Calculated properties

substitutional In on Si site 1 (2 Ge and 2 Si neighbors) in layer 3 of the a-Ti₀.₆₂(Si,Ge)0.38/Si₀.₅Ge₀.₅ interface (sample 1) by r2SCAN => dopant-induced volume change ΔV 8.12 Å³, residual energy (dopant removed) 0.00056 eV, magnitude of the residual volume change after removing the dopant 0.10 Å³
B for Si in plane 3 (site 2, with 4 Si as neighbours) at a contact of amorphous Ti0.50Si0.50 on Si, sample 22 by HSE06 (VASP, unrelaxed, k points: 2) => segregation energy relative to the bulk -0.6 eV, electron barrier height shift 0.739 eV
silicon contacted by amorphous Ti₀.₅₀Si₀.₅₀ (sample 11) with As in place of Si at site 1 of plane 5 (4 neighboring Si atoms) by r2SCAN (VASP, unrelaxed, k points: 8) => segregation energy relative to the bulk -0.24 eV, electron barrier height shift -0.539 eV
In for Si in plane 3 (site 4, with 4 Si as neighbours) at a contact of amorphous Ti0.33Si0.67 on Si, sample 2 by r2SCAN (VASP, unrelaxed, k points: 4, spin orbit: False) => segregation energy relative to the bulk -0.9 eV, electron barrier height shift 0.470 eV
B hopping along Si²⁺-O-Si³⁺ at a Si(110)/SiO2 interface, model E (across 18: Si-O-Si 137°) with charge +1 by HSE06 (CP2K, on relaxed structures, mesh: 1, test path: True) => Em 1.02 eV
sample 6 of the Si₀.₅Ge₀.₅/amorphous Ti₀.₅₀(Si,Ge)0.50 junction with P in place of Si at site 3 of plane 1 (adjacent to 4 Ti and 2 Si) by r2SCAN (VASP, unrelaxed, k points: 2) => segregation energy relative to the bulk -1.47 eV, electron barrier height shift -0.058 eV
O-decorated Σ11(113) Cu GB (interstitial positions 1 and 2 occupied) by r2SCAN (our DFT code, on a learned potential's structure, mesh ang: 28, transmission mesh ang: 130) => specific grain boundary resistance 1.486 fΩ m²
Ga impurity with 2 titanium and 6 silicon neighbours in a cavity of the amorphous Ti₀.₅₀Si₀.₅₀ overlayer contacting the Si substrate (site 1 of wide sample 3) by r2SCAN => dopant-induced volume change ΔV 19.9 Å³, residual energy (dopant removed) 0.00077 eV, magnitude of the residual volume change after removing the dopant 0.025 Å³
As-doped a-Ti₀.₃₃(Si,Ge)0.67/Si₀.₅Ge₀.₅ contact (sample 3, dopant on Ge site 3 in plane 2, with 1 Ge and 3 Si neighbors) by r2SCAN (VASP, relaxed, k points: 4) => segregation energy relative to the bulk -0.72 eV, electron barrier height shift -0.562 eV, dopant-induced volume change ΔV -1.42 Å³
O/Co(1 ML)/Cu/Ni(111) (ε = +2%) by the mean of r2SCAN and BEEF-vdW => O adsorption energy at 1/4 ML coverage -2.91 eV, energy to exchange the top two layers with adsorbed oxygen 0.38 eV atom⁻¹
oxygen on a monolayer of Ir on Os on Ir(111) by r2SCAN (VASP, free layers: 2, k points: 12, layers: 5, spin orbit: False) => O adsorption energy at 1/4 ML coverage -1.60 eV, ν⊥(O) at 1/4 ML 487 1/cm
Pt hopping along O-Si⁴⁺-O at a Si(110)/SiO2 interface, model G (around 18: Si-O-Si 137° and 153°) at -0.1% strain by HSE06 (VASP, on relaxed structures, arrangements: 3) => energy after the jump minus energy before 1.48 eV
a Σ9(221) grain boundary in Cu with C in hole 3 by r2SCAN (VASP, on a learned potential's structure, cutoff ev: 450, mesh ang: 32) => segregation energy per point defect -0.36 eV
substitutional Sb dopant on the Si site with 7 Ti and 2 Si neighbours (site 3) in an amorphous Ti₀.₅₀(Si,Ge)0.50 contact layer on Si₀.₅Ge₀.₅ (sample 2) by HSE06 with spin–orbit coupling => segregation energy relative to the bulk -0.82 eV, electron barrier height shift 0.025 eV
silicon contacted by amorphous Ni₀.₅₀Si₀.₅₀ (sample 3) with Sb in place of Si at site 1 of plane 1 (4 neighboring Si atoms) by r2SCAN => dopant-induced volume change ΔV 7.60 Å³, residual energy (dopant removed) 0.00085 eV, magnitude of the residual volume change after removing the dopant 0.24 Å³
Mo Σ13(134) grain boundary by r2SCAN (our DFT code, on a learned potential's structure) => specific grain boundary resistance 0.782 fΩ m²
Ga substituting for Ge in an amorphous Ti₀.₆₂(Si,Ge)0.38 contact film on Si₀.₅Ge₀.₅ (sample 4, site 6, 7 Ti and 2 Si neighbors) by r2SCAN => dopant-induced volume change ΔV 0.532 Å³, residual energy (dopant removed) 0.00043 eV, magnitude of the residual volume change after removing the dopant 0.19 Å³
Ge migration along the O-Si⁴⁺-O path at the Si(110)/SiO₂ interface (model D, around site 12, Si-O-Si angles 128° and 127°) by r2SCAN (VASP, relaxed, arrangements: 8, force limit: 0.01) => E_form vs. the atom in crystalline Si 3.89 eV
oxygen adsorbed on Cu(111) strained by +7.5% by the mean of r2SCAN and BEEF-vdW => O adsorption energy at 1/4 ML coverage -1.93 eV, differential adsorption energy of oxygen on going from 1/4 to 1/2 monolayer -0.86 eV, E_ads(O) from 1/2 to 1 ML 0.55 eV, change in surface work function upon adsorption of 1/4 ML 0.94 eV, energy to exchange the top two layers with adsorbed oxygen 0.00 eV atom⁻¹
interfacial Si hop in Si(001)/SiO₂ at ε = -3.0% (model B, path O-Si⁴⁺-O around site 1, θ(Si-O-Si) = 123°, 150°) by HSE06 (VASP, on relaxed structures, arrangements: 3) => energy after the jump minus energy before -0.840 eV
the insertion of Al(SH) into H3Si-SiH3 by CCSD(T) at the basis limit => insertion barrier ΔE‡ 110.43 kJ mol⁻¹, ΔE of reaction -93.65 kJ mol⁻¹, attacker singlet/triplet gap 232.27 kJ mol⁻¹
Al substituting for Si in the film (site 1, 2 Ti and 2 Si neighbors) of the amorphous Ti₀.₅₀Si₀.₅₀/Si contact (wide sample 9) by r2SCAN => dopant-induced volume change ΔV 2.66 Å³, residual energy (dopant removed) 0.00066 eV, magnitude of the residual volume change after removing the dopant 0.035 Å³
Co Σ19(331) GB with N_i at site 1 by r2SCAN (our DFT code, mesh ang: 32, transmission mesh ang: 130) => specific grain boundary resistance 1.026 fΩ m²
oxygen adsorbed on Al(111) strained by -3% by HSE06 (VASP, free layers: 4, k points: 12, layers: 7) => O adsorption energy at 1/4 ML coverage -4.25 eV, differential adsorption energy of oxygen on going from 1/4 to 1/2 monolayer -4.53 eV, change in surface work function upon adsorption of 1/4 ML -0.02 eV